Simulation summary

Task: estimate the SevenNet-l3i5 (machine-learned potential) result for Ta5WMn4 in P4/mmm, no. 123.
Answer: arithmetic mean of the Voigt and Reuss shear moduli 36.18 GPa, VRH-averaged elastic modulus E 103.7 GPa, elastic modulus C11 309.0 GPa, elastic modulus C12 215.5 GPa, elastic modulus C13 241.5 GPa and elastic modulus C33 321.4 GPa